Simulation summary

* butanal adsorbed on Si(100)-(2×1), with one H on each dimer atom, undissociated, 0.85 molecules/nm²: RPBE-D3//r2SCAN+rVV10 (remark: not checked against measurements; at best metastable, as a reacted form is lower in r2SCAN+rVV10) adsorption energy (negative if bound) -0.29 eV
* HF adsorbed on amorphous Al2O3 with 7.2 F per nm², coverage 0.90 per nm², intact: rev-vdW-DF2//r2SCAN+rVV10 (remark: not checked against measurements; one small patch, and a learned potential made the glass; the surface is metastable, as it has a lower form; at best metastable, as a reacted form is lower in r2SCAN+rVV10; a bond of the surface opens) adsorption energy (negative if bound) -0.91 eV
* C₂H₄ adsorbed on a β-Si₃N₄(0001) surface terminated with 6.0 OH nm⁻² and 6.0 NH nm⁻², undissociated, 0.67 molecules/nm²: HSE06-D3//r2SCAN+rVV10 (remark: not checked against measurements; the surface is metastable, as it has a lower form) adsorption energy (negative if bound) -0.29 eV
* N₂(ads) on TaSi₂(10-12) with Si termination: optB88-vdW//rev-vdW-DF2 (remark: the same calculation in rev-vdW-DF2 missed its lab check) adsorption energy E_ads (negative = bound) -0.39 eV, formation energy relative to NH₃(g) and H₂(g) 1.16 eV
* atomic O adsorbed on dried amorphous SiO2, with strained, exposed Si and 1.4 free OH per nm², adsorbate density 0.69 nm^-2: RPBE-D3//r2SCAN+rVV10 (remark: the same calculation in r2SCAN+rVV10 missed its lab check; one small patch, and a learned potential made the glass; the surface is metastable, as it has a lower form; a bond of the surface opens) adsorption energy (negative if bound) -2.43 eV, adsorption energy referenced to half a gas-phase O₂ molecule 0.47 eV
* N₂H₄-adsorbed hydroxylated anatase TiO₂ (001) surface, 4.7 terminal OH groups/nm², undissociated, 0.78 molecules/nm²: HSE06-D3//r2SCAN+rVV10 (remark: not checked against measurements; the real surface's reconstruction is left out) adsorption energy (negative if bound) -1.04 eV
* 1-dimethylamino-2-methyl-2-propanol adsorbed on bare Cu(111), undissociated, 1.14 molecules/nm²: vdW-DF2 (remark: the same calculation in r2SCAN+rVV10 missed its lab check) adsorption energy (negative if bound) -0.51 eV
* SiHCl3 adsorbed on Si-terminated tetragonal MoSi2(112) precovered with 12.1 O per nm², 1.24 nm² cell: optB88-vdW//rev-vdW-DF2 (remark: the same calculation in rev-vdW-DF2 missed its lab check on clean surfaces; the surface itself rearranges; the layer has a lower arrangement that the search missed; may include a further rebuilding of the surface) adsorption energy E_ads (negative = bound) -0.66 eV
* AlMe2Cl adsorbed on AlN(10-10), with one OH on each top Al and one H on each top N, undissociated, 1.08 molecules/nm²: HSE06-D3//r2SCAN+rVV10 (remark: not checked against measurements; counts from the monomer, though the vapour can be largely dimers; the surface is metastable, as it has a lower form) adsorption energy (negative if bound) -1.88 eV
* H₂O on the Al/Sc-terminated (111) surface of Al₃Sc: r2SCAN+rVV10//rev-vdW-DF2 (remark: the same calculation in rev-vdW-DF2 missed its lab check) adsorption energy E_ads (negative = bound) -0.85 eV
* Al(NMe2)3 adsorbed on fluorinated monoclinic HfO2(-111), with 18.3 F per nm², undissociated, 0.76 molecules/nm²: HSE06-D3//r2SCAN+rVV10 (remark: not checked against measurements; counts from the monomer, though the vapour can be largely dimers; the surface is metastable, as it has a lower form; a bond of the surface opens) adsorption energy (negative if bound) -2.05 eV
* SiH2(NMe2)2 adsorbed on hydroxylated monoclinic ZrO2(-111), with 4.5 bridging OH per nm², undissociated, 0.75 molecules/nm²: r2SCAN+rVV10 (remark: not checked against measurements; a bond of the surface opens) adsorption energy (negative if bound) -1.84 eV
* CH₃C(CH₂)CH₃ adsorption on Ru/Si-terminated CsCl-type RuSi(110): r2SCAN+rVV10//rev-vdW-DF2 (remark: the same calculation in rev-vdW-DF2 missed its lab check) adsorption energy E_ads (negative = bound) -0.95 eV, formation energy relative to CH₄(g) and H₂(g) 2.75 eV
* CH₂CHCHCH₂/Mo(110): rev-vdW-DF2 (remark: this method missed its lab check) adsorption energy E_ads (negative = bound) -2.90 eV, formation energy relative to CH₄(g) and H₂(g) 1.87 eV
* Ta(NMe2)5 adsorbed on a free monolayer of MoS2, undissociated, 0.72 molecules/nm²: RPBE-D3//r2SCAN+rVV10 (remark: not checked against measurements) adsorption energy (negative if bound) -0.89 eV
* CH3CH2CH2CH3 adsorbed on Si-terminated ZrSi2(021) (axes c < a < b): rev-vdW-DF2 (remark: this method missed its lab check) adsorption energy E_ads (negative = bound) -0.36 eV, formation energy relative to CH₄(g) and H₂(g) 1.59 eV